DFT results

[DD-PBE0] cubic CaSiO3 perovskite [Pm-3m, cubic], Pb atom occupying a Si lattice site, 1 in 8: calculated widest gap near the Fermi level = 5.157 eV, calculated gap between filled and empty levels = 5.157 eV
[DSH] ScZnCrO4 [Imma, orthorhombic], neutral vacancy on the Zn sublattice, 28-atom cell: calculated widest gap near the Fermi level = 2.006 eV, net spin moment of the cell = 0.000 μB, largest spin moment on one atom = 2.591 μB